[CCSD(T)//ωB97X-D3(BJ)] gas-phase ion-pair dissociation e⁻ + GaBr₂I → GaBrI⁺ + Br⁻ + e⁻ (remark: not checked against measurements): 0 K thermochemical threshold energy = 7.76 eV
[PBE0-D3(BJ)//ωB97X-D3(BJ)] gas-phase dissociative electron attachment e⁻ + AlH(NMe2) → Al(NMe2) + H⁻ (remark: not checked against measurements): 0 K thermochemical threshold energy = 1.21 eV
[CCSD(T)//ωB97X-D3(BJ)] GaCl₂ + Br⁺ + 2e⁻ channel in the electron ionization of gas-phase GaCl₂Br (remark: not checked against measurements): 0 K thermochemical threshold energy = 15.25 eV
[PBE0-D3(BJ)//ωB97X-D3(BJ)] gas-phase dissociative electron attachment e⁻ + MoCpCl(CO)2 → MoCp(CO)2⁻ + Cl (remark: not checked against measurements; a ground state's spin is unsure): 0 K thermochemical threshold energy = 2.32 eV
[B2GP-PLYP-D3(BJ)//ωB97X-D3(BJ)] gas-phase dissociative electron attachment e⁻ + GeHEt2 → GeHEt⁻ + C2H5 (remark: not checked against measurements): 0 K thermochemical threshold energy = 1.19 eV
[PBE0-D3(BJ)//ωB97X-D3(BJ)] dissociative electron ionisation of an isolated GaS molecule (products: Ga, S⁺, 2 e⁻) (remark: not checked against measurements): 0 K thermochemical threshold energy = 14.01 eV
[ωB97M-V//ωB97X-D3(BJ)] gas-phase ion-pair formation e⁻ + CuCp(OH) → CuCp⁺ + OH⁻ + e⁻ (remark: not checked against measurements; the double hybrid and the other functionals disagree): 0 K thermochemical threshold energy = 8.64 eV
[ωB97M-V//ωB97X-D3(BJ)] gas-phase ion-pair formation e⁻ + Sn(OH)(acac) → Sn(OH)⁺ + acac⁻ + e⁻, acac: acetylacetonato (remark: not checked against measurements): 0 K thermochemical threshold energy = 7.88 eV
[B2GP-PLYP-D3(BJ)//ωB97X-D3(BJ)] gas-phase dissociative ionization e⁻ + ZnMe(StBu) → ZnMe + StBu⁺ (rearranged) + 2 e⁻ (remark: not checked against measurements): 0 K thermochemical threshold energy = 9.82 eV
[CCSD(T)//ωB97X-D3(BJ)] gas-phase ion-pair dissociation e⁻ + SOF → SO⁺ + F⁻ + e⁻ (remark: not checked against measurements): 0 K thermochemical threshold energy = 10.51 eV
[B2GP-PLYP-D3(BJ)//ωB97X-D3(BJ)] the gas-phase dissociative ionization e⁻ + MeCN → CMe + N⁺ + 2 e⁻, parent molecule: acetonitrile (remark: this method's mean absolute error is over its lab check's limit): 0 K thermochemical threshold energy = 23.73 eV
[CCSD(T)//ωB97X-D3(BJ)] the gas-phase dissociative electron attachment e⁻ + WO2Me2 → WO2Me + CH3⁻ (remark: not checked against measurements; some of this molecule's thresholds have a large triples correction): 0 K thermochemical threshold energy = 3.45 eV
[r2SCAN-D4//ωB97X-D3(BJ)] dissociative electron ionisation of isolated Sn(GeH₃)Cl₃ (products: SnCl₃, GeH₃⁺, 2 e⁻) (remark: not checked against measurements): 0 K thermochemical threshold energy = 10.63 eV
[CCSD(T)//ωB97X-D3(BJ)] gas-phase dissociative electron attachment e⁻ + TaMe5 → TaMe4 + CH3⁻ (remark: not checked against measurements; a structure keeps a stray imaginary mode): 0 K thermochemical threshold energy = 2.36 eV
[r2SCAN-D4//ωB97X-D3(BJ)] the gas-phase dissociative ionization e⁻ + Mg(OH)(OtBu) → Mg(OtBu) + OH⁺ + 2 e⁻ (remark: not checked against measurements): 0 K thermochemical threshold energy = 17.42 eV
[B2GP-PLYP-D3(BJ)//ωB97X-D3(BJ)] gas-phase dissociative electron attachment e⁻ + TaF4(NHMe) → TaF3(NHMe) + F⁻ (remark: not checked against measurements): 0 K thermochemical threshold energy = 2.96 eV
[r2SCAN-D4//ωB97X-D3(BJ)] dissociative attachment process e + MoOClI → I⁻ + MoOCl in the gas phase (remark: not checked against measurements): 0 K thermochemical threshold energy = 0.12 eV
[ωB97M-V//ωB97X-D3(BJ)] dissociative attachment process e + YOBr → O⁻ + YBr in the gas phase (remark: not checked against measurements): 0 K thermochemical threshold energy = 5.12 eV
[B2GP-PLYP-D3(BJ)//ωB97X-D3(BJ)] the gas-phase ion-pair formation e⁻ + GeH2Cl → GeHCl⁺ + H⁻ + e⁻ (remark: not checked against measurements): 0 K thermochemical threshold energy = 10.67 eV
[PBE0-D3(BJ)//ωB97X-D3(BJ)] gas-phase ion-pair formation e⁻ + RuEt(CO) → Ru(CO)⁻ + C2H5⁺ + e⁻ (remark: not checked against measurements): 0 K thermochemical threshold energy = 9.52 eV
[CCSD(T)//ωB97X-D3(BJ)] gas-phase ion-pair formation e⁻ + SiMe2(NC4H8) → SiMe2⁻ + NC4H8⁺ (rearranged) + e⁻, ligand: pyrrolidino (remark: not checked against measurements): 0 K thermochemical threshold energy = 7.67 eV
[r2SCAN-D4//ωB97X-D3(BJ)] gas-phase dissociative ionization e⁻ + Si(iBu)F2 → SiF2⁺ + iBu + 2 e⁻ (remark: not checked against measurements): 0 K thermochemical threshold energy = 12.23 eV
[CCSD(T)//ωB97X-D3(BJ)] gas-phase dissociative electron attachment e⁻ + InCl(OEt) → In(OEt)⁻ + Cl (remark: not checked against measurements): 0 K thermochemical threshold energy = 1.76 eV
[B2GP-PLYP-D3(BJ)//ωB97X-D3(BJ)] gas-phase dissociative electron attachment e⁻ + GeCl2(NMe2) → GeCl(NMe2) + Cl⁻ (remark: not checked against measurements): 0 K thermochemical threshold energy = -1.57 eV